Calculated properties

non-crystalline Al₂O₃ layer over a non-crystalline Si₃N₄ underlayer, Al atom (bonded to 1 O at 1.78 Å and 3 N at 1.84 to 1.95 Å; 0.8 Å into the amorphous Si3N4 from the interface) in a stack by PBEsol ΔSCF on HSE06 geometries (remark: atoms' shifts narrowly missed their lab check; one small model of the interface; the frozen core made Al's shifts 12% off in test molecules; the band offset between the layers probably has the wrong sign) => core-level Al 2p binding-energy shift (relative to the mean line inside the amorphous Al2O3) -0.74 eV, initial-state part of the Al 2p shift (relative to the mean line inside the amorphous Al2O3) -0.31 eV, final-state (screening) part of the Al 2p shift (relative to the mean line inside the amorphous Al2O3) -0.43 eV
NH₄⁺-assisted Si–O cleavage by aqueous HF₂⁻ in the Si(OH)₃-OSiH₃ model of SiO₂, extra explicit H2O: 3, etchant: 1 mol/L, preassociated, mechanism: associative by r2SCAN-D4/SMD//B3LYP-D4 (remark: this method missed its lab check) => Gibbs energy of the reactant complex relative to the separated reactants (25 °C) 1.9 kJ/mol, Gibbs energy of the first transition state relative to the separated reactants (Si-F forms, 25 °C) 42.8 kJ/mol, Gibbs energy of the first intermediate relative to the separated reactants (adduct, 25 °C) 28.8 kJ/mol, Gibbs energy of the second intermediate relative to the separated reactants (adduct, 25 °C) 30.3 kJ/mol, Gibbs energy of the third transition state relative to the separated reactants (Si-O breaks, 25 °C) 35.3 kJ/mol, Gibbs energy of the product complex relative to the separated reactants (25 °C) 2.2 kJ/mol
AlCl₃ on unpassivated amorphous Al₂O₃, molecularly adsorbed at 0.90 per nm² by HSE06-D3//r2SCAN+rVV10 (remark: not checked against measurements; partly dissociated, with a bond stretched by over 18%; one small patch, and a learned potential made the glass; counts from the monomer, though the vapour can be largely dimers; a bond of the surface opens) => adsorption energy (negative if bound) -3.62 eV
antipolar Pbca HfO₂ co-doped with 3.12% Y and 3.12% Gd on the cation sublattice and charge-compensated by 1.56% vacancies on the O sublattice, zero pressure, one Hf₃₀YGdO₆₃ SQS by HSE06 on r2SCAN+rVV10 geometries (remark: not checked against measurements; 4f levels left out) => theoretical band gap (counting any defect levels) 5.04 eV
I in place of one Zr atom 4.3 Å below the Si-terminated ZrSi2(021) surface, axes c < a < b, I relaxes off the site by rev-vdW-DF2 => height of I above the clean surface's top atoms -4.07 Å, displacement of I from the lattice site 0.93 Å, distance from I to the nearest Si 2.70 Å, distance from I to the nearest Zr 3.08 Å, Bader charge of I -0.33 e, largest displacement of a host atom 0.88 Å
wurtzite GaN with Be on 25% of the cation sites and Sn on 25% of the cation sites, stress-free, one quasi-random Ga24Be12Sn12N48 cell by HSE06 (remark: the same calculation in r2SCAN+rVV10 missed its lab check) => optical permittivity perpendicular to c 5.46, optical permittivity along c 5.61
pristine Ru(0001) compared with an amorphous Si₃N₄ surface carrying 4.3 NH₂ and 4.3 NH groups per nm², initial uptake of (diisopropylamino)silane after the inhibitor (dimethylamino)trimethylsilane (100 Pa; a full layer wherever it stays), precursor gas at 10 Pa by transition-state theory on r2SCAN+rVV10 (no better than guessing on published processes) (remark: this method missed its lab check on sticking probabilities; first steps on ideal surfaces, not a film's selectivity; one patch of a glass that a learned potential made; the slab has a lower form; this approach missed its lab check on selectivity; uptake on Ru(0001) may be too high; uptake on Si3N4 may be too low) => log10 of the uptake rate on Ru(0001) over that on Si3N4 (150 °C) 12.6, log10 of the uptake rate on Ru(0001) over that on Si3N4 (250 °C) 11.4, log10 of the uptake rate on Ru(0001) over that on Si3N4 (350 °C) 10.6
amorphous ternary oxide containing indium and zinc in a mole ratio of 1 to 5, O atom (bonded to 1 In and 3 Zn; 3.65 Å from the defect) at interstitial H (charge -1; as a hydroxyl; nearest metals Zn at 2.3 Å, Zn at 2.3 Å, In at 2.5 Å, Zn at 2.6 Å and Zn at 2.6 Å) by LAK on r2SCAN geometries (remark: such values missed their lab check; a learned potential made the glass; it may ionize in a larger cell; metals trap two of the electrons, and in HSE06 such forms are almost never as stable as charge +1; includes a lasting rearrangement of the glass) => quadrupole coupling C_Q of ¹⁷O -2.39 MHz
gaseous PH2(SH), name: (sulfanyl)phosphine by ωB97M-V//ωB97X-D3(BJ) => P 3p share of the extra electron's orbital in the relaxed anion 58 %, S 3p share of the extra electron's orbital in the relaxed anion 36 %, root-mean-square radius of the extra electron's orbital in the relaxed anion 2.3 Å
InGaZnO₄ [P2/m], Hf replacing In, Ga and Zn ordered in rows, charge +1, on the In site with 6 O at 2.17 to 2.23 Å, atom: Hf with 7 O at 2.07 to 2.33 Å, part of the defect by PBEsol ΔSCF on r2SCAN geometries (remark: such values missed their lab check, which had only other elements; the frozen core may make Hf's shifts 10 to 20% too large) => core-level Hf 4f binding-energy shift (relative to Hf on Ga's site at charge +1) 0.35 eV
monoclinic ZrO₂, Ba replacing Zr by DD-RSH-CAM => transition level above valence band (-1/-2) 2.29 eV, transition level below conduction band (-1/-2) 4.00 eV
isolated slab with 8 metal-atom layers built from bulk antipolar Pbca Hf₀.₅Zr₀.₅O₂ in the (011) orientation, indices in the a, b, c = 10.0, 5.2, 5.1 Å setting, Hf/Zr alternating plane by plane, adsorbate-free by one-shot HSE06 on r2SCAN+rVV10 orbitals and geometries (remark: this method missed its lab check; the k-mesh can miss a band edge) => ionisation energy (from the bulk band edge, face with the higher vacuum level) 7.69 eV, ionisation energy (from the bulk band edge, face with the lower vacuum level) 7.64 eV
Rh(111) (clean surface), O atom (bonded to C; O-C 1.19 Å) of intact adsorbed dicobalt hexacarbonyl tert-butylacetylene, surface coverage 1.01 nm⁻² by PBEsol ΔSCF on r2SCAN+rVV10 geometries (remark: not checked against measurements; at best metastable, as a reacted form is lower) => core-level O 1s binding-energy shift (relative to O bonded to C in gaseous CCTBA, after adding the adsorbate-free surface's work function) -2.89 eV
HCl adsorbed on amorphous SiO2 with 4.1 Si-CH3 per nm², coverage 0.69 per nm², intact by rev-vdW-DF2//r2SCAN+rVV10 (remark: not checked against measurements; one small patch, and a learned potential made the glass) => adsorption energy (negative if bound) -0.36 eV
gaseous Sr(O2CH), name: (formato)strontium by PBE0-D3(BJ)//ωB97X-D3(BJ) (remark: not checked against measurements) => vertical ionization energy 5.29 eV, adiabatic ionization energy 5.16 eV, vertical electron affinity 0.74 eV, adiabatic electron affinity 0.77 eV, anion vertical detachment energy 0.84 eV
4H-SiC, interstitial B atom by G0W0@r2SCAN + r2SCAN relaxation energies (remark: a lower state may be missing; an unsure finite-size correction; the host's gap may be too narrow; not converged with the cell's size; not checked against measurements) => transition level above valence band (+3/+2) 1.04 eV